DFT results

1. zinc(II) oxide (P6_3mc), substitutional As on the O site at a perfect basal ⟨a⟩ screw dislocation, Burgers vector 1/3⟨11-20⟩, line along ⟨11-20⟩, core structure: shuffle set, in the middle of a six-membered ring, one defect per 12.9 Å of line: r2SCAN distance between As and its closest neighboring atom at the core, charge +3 1.83 Å, Loewdin partial charge of the arsenic atom at the dislocation core, for overall defect charge +3 0.24 e, lowest-energy site to core center distance (q = +3) 1.8 Å, excess Voronoi volume of its most stable site in the clean dislocation core, for charge state +3 -1.8 %
2. gallium(III) nitride (P6_3mc), arsenic on the nitrogen sublattice at a threading edge dislocation with b = 1/3⟨11-20⟩, Burgers vector 1/3⟨11-20⟩, line along [0001], glide plane (1-100), core structure: 8 ring, one defect per 10.4 Å of line: r2SCAN distance between As and its closest neighboring atom at the core, charge 0 1.98 Å, Loewdin partial charge of the arsenic atom at the dislocation core, for overall defect charge 0 0.30 e, lowest-energy site to core center distance (q = 0) 2.0 Å, excess Voronoi volume of its most stable site in the clean dislocation core, for charge state 0 4.4 %
3. germanium (Fd-3m), Ge-site As at a perfect (undissociated) screw dislocation, Burgers vector 1/2⟨110⟩, line along ⟨110⟩, core structure: glide set, reconstructed with a double period, one defect per 16.1 Å of line: r2SCAN distance between As and its closest neighboring atom at the core, charge 0 2.44 Å, Loewdin partial charge of the arsenic atom at the dislocation core, for overall defect charge 0 0.02 e, Hirshfeld-projected atomic moment of arsenic at the dislocation core for defect charge 0 0.07 Bohr magnetons, lowest-energy site to core center distance (q = 0) 1.0 Å, excess Voronoi volume of its most stable site in the clean dislocation core, for charge state 0 5.3 %